Simulation summary

crystal, symmetry, case, method, remark, defect formation energy [eV]
YSc5InN7, Cm, "neutral scandium vacancy (site 4 of 5), 28-atom cell, from the pure elements", rMS-RPBEl, doubtful: it includes the strain energy of another functional's geometry, 9.22
LaNiSb2, P4/nmm, "neutral antimony-on-nickel antisite defect, 32-atom cell, from the pure elements", PBEsol, -, 1.92
GaAlP2, P3m1, "neutral H interstitial, 36-atom cell, from the pure elements", PET-OMat-S (machine-learned potential), -, 1.23
MoSn2, I4/mcm, "neutral H interstitial, 24-atom cell, Mo-rich", HSE06, doubtful: it includes the strain energy of another functional's geometry, 0.51
Sc5CO5, C2/m, "neutral oxygen vacancy (site 3 of 3), 33-atom cell, from the pure elements", HSE06, doubtful: it includes the strain energy of another functional's geometry, 6.73
TaSn2SSe5, Cm, "neutral selenium vacancy (site 3 of 5), 27-atom cell, from the pure elements", rVV10, -, 0.90
Sr4Mg3Al, P4/mmm, "neutral strontium-on-magnesium antisite defect (8-fold site), 32-atom cell, from the pure elements", MS-B86bl, doubtful: it includes the strain energy of another functional's geometry, 0.66
Ca5TaN4F2, Amm2, "neutral Ca vacancy (4-fold site), 36-atom cell, from the pure elements", r2SCAN, "doubtful: a missing or small moment may come from starting with too little spin, or none", 0.74
Ca4GaP, P4/mmm, "neutral phosphorus self-interstitial, 24-atom cell, from the pure elements", HSE06, doubtful: it includes the strain energy of another functional's geometry, -1.39
InPb2I5, Fmmm, "neutral iodine-on-lead antisite defect (site 2 of 2), 32-atom cell, from the pure elements", r²SCAN+SOC, doubtful: it includes the strain energy of another functional's geometry, 2.92
Sr2AuIn3, Cm, "neutral In vacancy (site 2 of 3), 24-atom cell, from the pure elements", HSE06, doubtful: it includes the strain energy of another functional's geometry, 1.45
Pt3PdTe8, C2/m, "neutral tellurium vacancy (site 2 of 3), 36-atom cell, from the pure elements", optB88-vdW, doubtful: it includes the strain energy of another functional's geometry, 1.93